CaMgPt2Ga2 (P-3m1) | DFT-r2SCAN | reflectivity (450 nm): 44 % | reflectivity (550 nm): 67 % | reflectivity (633 nm): 60 % | reflectivity (650 nm): 60 %
CaYAl (P6_3/mmc) | DFT-r2SCAN | reflectivity (450 nm): 44 % | reflectivity (550 nm): 53 % | reflectivity (633 nm): 59 % | reflectivity (650 nm): 59 %
Bi2CoPd3O8 (P-1) | r2SCAN+U | reflectivity (450 nm): 31 % | reflectivity (550 nm): 28 % | reflectivity (633 nm): 27 % | reflectivity (650 nm): 27 %
HfZn (Cmcm) | DFT-r2SCAN | reflectivity (450 nm): 39 % | reflectivity (550 nm): 42 % | reflectivity (633 nm): 48 % | reflectivity (650 nm): 50 %
Sc3Ru4Ga (P4/mmm) | DFT-r2SCAN | reflectivity (450 nm): 44 % | reflectivity (550 nm): 37 % | reflectivity (633 nm): 40 % | reflectivity (650 nm): 42 %
MgAg4Ga3 (C2/m) | DFT-r2SCAN | reflectivity (450 nm): 79 % | reflectivity (550 nm): 79 % | reflectivity (633 nm): 80 % | reflectivity (650 nm): 80 %
Hf2RhAs (P2_1/m) | DFT-r2SCAN | reflectivity (450 nm): 42 % | reflectivity (550 nm): 45 % | reflectivity (633 nm): 45 % | reflectivity (650 nm): 45 %
Ba3Pd4As4 (C2/m) | DFT-r2SCAN | reflectivity (450 nm): 29 % | reflectivity (550 nm): 37 % | reflectivity (633 nm): 40 % | reflectivity (650 nm): 40 %